* Hf5Se4 (hafnium selenide) (space group I4/m, #87), V_{Hf}^0 (12-fold site), 27-atom cell, Hf-rich: DFT-PBEsol formation enthalpy 1.58 eV